Calculated properties

- VHfCN (R3m, no. 160): PET-OMAD-S (machine-learned potential) elastic constant C44 180.3 GPa, Poisson's ratio (Hill average) 0.241, longitudinal speed of sound in a polycrystal 6.863 km/s, transverse speed of sound in a polycrystal 4.009 km/s, elastic Debye temperature 610.6 K
- ordered Ta₀.₅Nb₀.₅N (P6̄, no. 174): MACE-MPA-0 (machine-learned potential) elastic constant C44 97.18 GPa
- Ti₄Hf₂CN (P3̄m1, no. 164): PET-OMat-S (machine-learned potential) elastic constant C44 29.85 GPa, Poisson's ratio (Hill average) 0.335, longitudinal speed of sound in a polycrystal 4.855 km/s, transverse speed of sound in a polycrystal 2.418 km/s, elastic Debye temperature 326.4 K
- 3C-Ag: PBEsol elastic constant C44 53.49 GPa; vs lab value: C44 45.5 GPa (cubic, single crystal, 298 K, adiabatic)
- TaCuAl₁₀ (R3̄, no. 148): PET-OMat-S (machine-learned potential) elastic constant C44 28.23 GPa, Poisson's ratio (Hill average) 0.343, longitudinal speed of sound in a polycrystal 5.515 km/s, transverse speed of sound in a polycrystal 2.697 km/s, elastic Debye temperature 357.0 K
- Ba₃Y₂O₆ (I4/mmm, no. 139): MACE-MPA-0 (machine-learned potential) elastic constant C44 27.26 GPa, Poisson's ratio (Hill average) 0.359, longitudinal speed of sound in a polycrystal 4.647 km/s, transverse speed of sound in a polycrystal 2.176 km/s, elastic Debye temperature 271.5 K
- ThZn₂ (P6/mmm, no. 191): PET-OMat-S (machine-learned potential) elastic constant C44 37.79 GPa, Poisson's ratio (Hill average) 0.287, longitudinal speed of sound in a polycrystal 3.603 km/s, transverse speed of sound in a polycrystal 1.969 km/s, elastic Debye temperature 234.5 K
- TlGaBi₂ (P4/mmm, no. 123), keeping the TlInBi₂ lattice: SevenNet-0 (machine-learned potential) elastic constant C44 2.29 GPa
- ordered Cs₀.₅Rb₀.₅Cl (P4/mmm, no. 123): SevenNet-l3i5+D3(BJ) (machine-learned potential) elastic constant C44 8.16 GPa, Poisson's ratio (Hill average) 0.261, longitudinal speed of sound in a polycrystal 2.988 km/s, transverse speed of sound in a polycrystal 1.700 km/s, elastic Debye temperature 175.2 K
- ordered GeS₀.₅Se₀.₅ (R3̄m, no. 166): PET-OMat-S (machine-learned potential) elastic constant C44 50.78 GPa, Poisson's ratio (Hill average) 0.254, longitudinal speed of sound in a polycrystal 4.549 km/s, transverse speed of sound in a polycrystal 2.614 km/s, elastic Debye temperature 311.2 K
- Ga3SbAs2 (P3m1): PBE elastic constant C44 31.04 GPa, Poisson's ratio (Hill average) 0.241, Vickers hardness (empirical estimate) 5.042 GPa, longitudinal speed of sound in a polycrystal 4.361 km/s, transverse speed of sound in a polycrystal 2.548 km/s, elastic Debye temperature 284.4 K
- MgCdZn₄O₆ (P3m1, no. 156): MACE-MPA-0 (machine-learned potential) elastic constant C44 28.06 GPa, Poisson's ratio (Hill average) 0.366, longitudinal speed of sound in a polycrystal 5.540 km/s, transverse speed of sound in a polycrystal 2.546 km/s, elastic Debye temperature 362.8 K
- InBP2 (R3m): PET-OMAD-S (machine-learned potential) elastic constant C44 44.39 GPa, Poisson's ratio (Hill average) 0.285, Vickers hardness (empirical estimate) 6.654 GPa, longitudinal speed of sound in a polycrystal 5.784 km/s, transverse speed of sound in a polycrystal 3.170 km/s, elastic Debye temperature 403.3 K
- InGaSe₃ (P6₃/mmc, no. 194): r2SCAN elastic constant C44 31.43 GPa, Poisson's ratio (Hill average) 0.351, longitudinal speed of sound in a polycrystal 4.062 km/s, transverse speed of sound in a polycrystal 1.944 km/s, elastic Debye temperature 222.9 K
- Ta₂ZrMoC₂ (P3m1, no. 156): PET-OMAD-S (machine-learned potential) elastic constant C44 47.61 GPa, Poisson's ratio (Hill average) 0.334, longitudinal speed of sound in a polycrystal 5.212 km/s, transverse speed of sound in a polycrystal 2.603 km/s, elastic Debye temperature 362.0 K
- AlScO₃ (P3m1, no. 156): MACE-MPA-0 (machine-learned potential) elastic constant C44 26.82 GPa, Poisson's ratio (Hill average) 0.252, longitudinal speed of sound in a polycrystal 6.761 km/s, transverse speed of sound in a polycrystal 3.892 km/s, elastic Debye temperature 567.2 K; vs lab value: AlScO3 (Pnma): transverse speed of sound 4.86 km/s (polycrystal, bulk density 4.15 g/cm3); AlScO3 (perovskite, Pnma): longitudinal speed of sound 10.08 km/s (isotropic aggregate)
- ordered In₁.₅Al₁.₅NP₂ (P3m1, no. 156): MACE-MPA-0 (machine-learned potential) elastic constant C44 30.73 GPa
- YbMg₂Sb₂ (P3̄m1, no. 164): PET-OMat-S (machine-learned potential) (remark: doubtful: it relaxed to a cell whose proportions differ from the given one's by over 8%) elastic constant C44 29.00 GPa, Poisson's ratio (Hill average) 0.344, longitudinal speed of sound in a polycrystal 3.618 km/s, transverse speed of sound in a polycrystal 1.764 km/s, elastic Debye temperature 196.9 K
- ordered In₀.₇₅Ga₀.₂₅Sb (R3m, no. 160): PET-OMat-S (machine-learned potential) elastic constant C44 15.91 GPa, Poisson's ratio (Hill average) 0.298, Vickers hardness (empirical estimate) 2.709 GPa, longitudinal speed of sound in a polycrystal 3.412 km/s, transverse speed of sound in a polycrystal 1.831 km/s, elastic Debye temperature 186.2 K
- Fe₄Mn (I4/mmm, no. 139): PET-OMat-S (machine-learned potential) elastic constant C44 112.3 GPa, Poisson's ratio (Hill average) 0.288, longitudinal speed of sound in a polycrystal 5.775 km/s, transverse speed of sound in a polycrystal 3.151 km/s, elastic Debye temperature 467.0 K
- ordered GeSe₀.₅Te₀.₅ (P4/mmm, no. 123), at a pressure of 1.5 GPa: r2SCAN elastic constant C44 30.54 GPa, Poisson's ratio (Hill average) 0.192, longitudinal speed of sound in a polycrystal 4.575 km/s, transverse speed of sound in a polycrystal 2.824 km/s, elastic Debye temperature 322.0 K
- Ba₂TiRuO₆ (P4/mmm, no. 123): SevenNet-0 (machine-learned potential) elastic constant C44 82.18 GPa, Poisson's ratio (Hill average) 0.285, longitudinal speed of sound in a polycrystal 6.176 km/s, transverse speed of sound in a polycrystal 3.384 km/s, elastic Debye temperature 474.8 K
- Sn₂SbCl (P6̄m2, no. 187): r2SCAN elastic constant C44 13.59 GPa, Poisson's ratio (Hill average) 0.349, longitudinal speed of sound in a polycrystal 3.194 km/s, transverse speed of sound in a polycrystal 1.539 km/s, elastic Debye temperature 164.7 K
- ordered InGa₀.₅Al₀.₅O₃ (R3, no. 146): MACE-MPA-0 (machine-learned potential) elastic constant C44 73.60 GPa, Poisson's ratio (Hill average) 0.307, longitudinal speed of sound in a polycrystal 6.752 km/s, transverse speed of sound in a polycrystal 3.560 km/s, elastic Debye temperature 529.9 K
- AgMg (R3̄m, no. 166): MACE-MPA-0 (machine-learned potential) elastic constant C44 23.72 GPa, Poisson's ratio (Hill average) 0.327, longitudinal speed of sound in a polycrystal 3.853 km/s, transverse speed of sound in a polycrystal 1.952 km/s, elastic Debye temperature 244.0 K
- L12 YAl₃: PBEsol elastic constant C44 67.42 GPa, Poisson's ratio (Hill average) 0.181, longitudinal speed of sound in a polycrystal 6.701 km/s, transverse speed of sound in a polycrystal 4.181 km/s, elastic Debye temperature 515.7 K
- In₂CoNiBi₂ (R3m, no. 160): PET-OMat-S (machine-learned potential) elastic constant C44 34.34 GPa
- NbZr₃O₈ (I4/mmm, no. 139): PBE elastic constant C44 62.96 GPa, Poisson's ratio (Hill average) 0.319, longitudinal speed of sound in a polycrystal 7.749 km/s, transverse speed of sound in a polycrystal 3.993 km/s, elastic Debye temperature 598.8 K
- SnSe₂ (P6₃mc, no. 186), keeping the SnS₂ lattice: LDA elastic constant C44 27.65 GPa
- RuFeAl₂ (P4/mmm, no. 123): SevenNet-0 (machine-learned potential) elastic constant C44 97.83 GPa, Poisson's ratio (Hill average) 0.292, longitudinal speed of sound in a polycrystal 5.911 km/s, transverse speed of sound in a polycrystal 3.205 km/s, elastic Debye temperature 454.6 K
- NaGaSe₂ (I4/mcm, no. 140): PET-OMat-S (machine-learned potential) elastic constant C44 9.35 GPa, Poisson's ratio (Hill average) 0.335
- MgAl2ZrO6 (P4/mmm): SevenNet-0 (machine-learned potential) elastic constant C44 86.89 GPa, Poisson's ratio (Hill average) 0.281, longitudinal speed of sound in a polycrystal 8.776 km/s, transverse speed of sound in a polycrystal 4.842 km/s, elastic Debye temperature 750.7 K